DFT (r2SCAN) predicts that MoKO2F3 (space group No. 74) has a splitting of the top two valence bands of 0.15 eV.